crystal  symmetry  system  method  remark  result
Fe2Pd3Au  P4/mmm  -  HSEsol  -  density of states within about 0.2 eV of the Fermi level 0.374 states/eV per atom; spin polarisation near the Fermi level -44.43 %; largest spin moment on one atom 3.542 μB
AgInSnTi  Pmmm, No. 47  -  HSE  -  density of states within about 0.2 eV of the Fermi level 0.367 states/eV per atom; mean Fermi velocity 5.836 10⁵ m/s
Co2VSi3  P-4m2  -  LDA (VWN)  -  density of states within about 0.2 eV of the Fermi level 0.473 states/eV per atom
ordered Ge₀.₅Si₂.₅C  Amm2, No. 38  pressure: 1.5 GPa  DFT-LDA  -  density of states within about 0.2 eV of the Fermi level 0.146 states/eV per atom
CaZn2Sn  Fm-3m  -  LDA (VWN)+SOC  -  density of states within about 0.2 eV of the Fermi level 0.257 states/eV per atom
CGe₇  Amm2, No. 38  biaxially strained by +0.8% in the (001) plane  GFN1-xTB (tight binding)  -  density of states within about 0.2 eV of the Fermi level 0.150 states/eV per atom; energy relative to the unstrained cell 1.044 meV/atom; mean in-plane stress, positive in tension 0.911 GPa
As₂C₂HfTi₃  P3m1, No. 156  -  GGA-PBEsol  -  density of states within about 0.2 eV of the Fermi level 0.601 states/eV per atom; shear modulus (Hill average) 83.86 GPa; Young's modulus (Hill average) 217.8 GPa; elastic constant C11 240.8 GPa; elastic constant C12 151.7 GPa; elastic constant C13 132.2 GPa
Cu₂GaIr  P4/mmm, No. 123  -  r²SCAN  -  density of states within about 0.2 eV of the Fermi level 0.269 states/eV per atom; mean Fermi velocity 6.623 10⁵ m/s
CuRuTi₂  Fm3̄m, No. 225  -  HSE  -  density of states within about 0.2 eV of the Fermi level 0.469 states/eV per atom; mean Fermi velocity 4.400 10⁵ m/s
SrAg2GaAl  Imm2  on the lattice of SrAg2GaSn  DFT-LDA  -  density of states within about 0.2 eV of the Fermi level 0.538 states/eV per atom
TaO  P4/nmm  +2.4% uniaxial strain along [001], other dimensions held  DFT-LDA  -  density of states within about 0.2 eV of the Fermi level 0.622 states/eV per atom; mean Fermi velocity 4.112 10⁵ m/s; energy relative to the unstrained cell 6.549 meV/atom; uniaxial stress, positive in tension 7.303 GPa
Hf2ZnCd  P4/mmm  -  DFT-LDA  doubtful: the average over energy may be far from the value at the Fermi level itself, and can even change the other way  density of states within about 0.2 eV of the Fermi level 0.839 states/eV per atom
B₂C₂La  P4/mbm, No. 127  -  MS-B86bl  -  density of states within about 0.2 eV of the Fermi level 0.198 states/eV per atom
CoMoPt₂  P4/mmm, No. 123  -  AM05  -  density of states within about 0.2 eV of the Fermi level 1.094 states/eV per atom; mean Fermi velocity 3.121 10⁵ m/s; spin polarisation near the Fermi level -59.62 %; largest spin moment on one atom 2.005 μB
AuTiZn₂  F4̄3m, No. 216  lattice fixed to that of TiPdZn₂  LAK  -  density of states within about 0.2 eV of the Fermi level 0.455 states/eV per atom; mean Fermi velocity 4.368 10⁵ m/s
AgAl₂V  P4/mmm, No. 123  -  r2SCAN+D3(BJ)-ATM  -  density of states within about 0.2 eV of the Fermi level 0.328 states/eV per atom; Drude plasma energy (mean over directions) 3.816 eV; Drude plasma energy (in the basal plane) 3.922 eV; Drude plasma energy (along c) 3.594 eV; resistivity times mean free path, ρλ (mean over directions) 18.57 10⁻¹⁶ Ω m²; resistivity times mean free path, ρλ (in the basal plane) 17.21 10⁻¹⁶ Ω m²